First-principles data

Formula  Space group  Theory  Net magnetic moment [μB/atom]
BaSr3Ti4O12  I4mm  HSE06  0.00